Calculated properties

We ran DFT (PBEsol) on the isolated Sb adatom on Au(111) at an A step (square microfacet) (remark: the same calculation in r2SCAN+rVV10 missed its lab check on barriers) and found that its hop barrier on the terrace at the top of the step is 0.162 eV, its diffusion barrier for hopping along the lower step edge is 0.635 eV, its energy barrier for an adatom at the upper step edge to hop down to the lower terrace is 0.506 eV, its ES barrier for descent by hopping, E_saddle(step) − E_saddle(terrace) is 0.127 eV, its step-edge exchange barrier for downward transport, referenced to the adatom at the upper edge is 0.084 eV and its ESB for descent by exchange (descent transition state relative to terrace transition state) is -0.295 eV.